[r²SCAN+rVV10] Bi31MoAs16S31Cl (Pm, monoclinic) (remark: the magnetic order is undecided): net magnetic moment = 0.1 μB per atom
[DFT (PBEsol)] Zr2Ti3N6 (C2/m, monoclinic): net magnetic moment = 0.0 μB per atom
[DFT (r2SCAN)] HgAl2O4 (Fd-3m, cubic): net magnetic moment = 0.0 μB per atom
[r²SCAN+rVV10] alacranite (As8S9) (P2/c): net magnetic moment = 0.0 μB per atom
[r²SCAN+rVV10] HgOS (Ama2, orthorhombic): net magnetic moment = 0.0 μB per atom
[DFT (r2SCAN)] Ba2BiNbO6 (R-3, rhombohedral): net magnetic moment = 0.0 μB per atom
[DFT (r2SCAN)] Ru3Zn2Si2 (I4/mmm, tetragonal): net magnetic moment = 0.0 μB per atom
[DFT (r2SCAN)] Mg3Rh6Ga2Bi (I4/mmm, tetragonal): net magnetic moment = 0.0 μB per atom
[DFT (r2SCAN)] Ag2S (P43212, tetragonal): net magnetic moment = 0.0 μB per atom
[r²SCAN+rVV10] Bi2In3OF13 (P-1): net magnetic moment = 0.0 μB per atom
[DFT (r2SCAN)] Fe3CoAs8 (P2/m): net magnetic moment = 0.0 μB per atom
[r²SCAN+rVV10] ZnInSbTe (R3m, rhombohedral): net magnetic moment = 0.0 μB per atom
[DFT (r2SCAN)] RbFe12Co14Ga4 (P3m1, trigonal) (remark: the magnetic order is undecided): net magnetic moment = 1.9 μB per atom
[DFT (r2SCAN)] Sc5HfSe8 (Immm, orthorhombic): net magnetic moment = 0.0 μB per atom
[DFT (r2SCAN)] Ba3AgPb3 (C2/m): net magnetic moment = 0.0 μB per atom
[DFT (r2SCAN)] PuOTe (P4/nmm, tetragonal): net magnetic moment = 0.0 μB per atom
[DFT (r2SCAN)] Lu2Ni2Br (P63/mmc, hexagonal): net magnetic moment = 0.0 μB per atom
[DFT (r2SCAN)] CaCdW2O8 (I-4, tetragonal): net magnetic moment = 0.0 μB per atom
[DFT (r2SCAN)] Sc6Zr21C26 (Fm-3m, cubic) (remark: the magnetic order is undecided): net magnetic moment = 0.0 μB per atom
[DFT (r2SCAN)] Li3SbO4 (I-43m, cubic): net magnetic moment = 0.0 μB per atom
[DFT (r2SCAN)] Sr2Pd3H9 (P4/mmm, tetragonal): net magnetic moment = 0.0 μB per atom
[hybrid DFT (HSE06)] BiZn2Sb3O12 (Cmm2): net magnetic moment = 0.0 μB per atom
[DFT (r2SCAN)] Zn2AlSbSe2 (C222, orthorhombic): net magnetic moment = 0.0 μB per atom
[DFT (r2SCAN)] HfNTe (P4/nmm, tetragonal): net magnetic moment = 0.0 μB per atom
[DFT (r2SCAN)] LiSc8(NH)(NH2)3F20 (P1, triclinic): net magnetic moment = 0.0 μB per atom
[DFT (r2SCAN)] Ti47BeGe48 (Pm, monoclinic): net magnetic moment = 0.0 μB per atom
[DFT (r2SCAN)] BeTa2Sb2O9 (C2/c, monoclinic): net magnetic moment = 0.0 μB per atom
[DFT (r2SCAN)] BaYScTe4 (Pnma, orthorhombic): net magnetic moment = 0.0 μB per atom
[r²SCAN0] BaBeH2F2 (Pnma, orthorhombic): net magnetic moment = 0.0 μB per atom
[DFT (r2SCAN)] Pt3Al (I4/mmm, tetragonal): net magnetic moment = 0.0 μB per atom
[DFT (r2SCAN)] Ta6AlBi (P4/mmm, tetragonal): net magnetic moment = 0.0 μB per atom
[DFT (r2SCAN)] La24Cu21Sb32 (R3): net magnetic moment = 0.0 μB per atom